Simulation summary

r2SCAN+rVV10 run on hexagonal La2O3 (0001), bare before modification, with 0.8 O/nm² substituted by 2 F each, 1.20 nm² surface cell (remark: from a provisional projection) finished: mean ICOHP per F–La bond, added F with 3 La neighbours = -2.39 eV, average F–La ICOBI of added F atoms coordinated to 3 La = 0.28